Simulation summary

formula, symmetry, case, method, calculated min. direct gap [eV]
GeHfO4, P6_3mc, -, HSE06@PBE, 6.260
GaSc3O6, R-3, at 3 GPa, HSE06, 6.279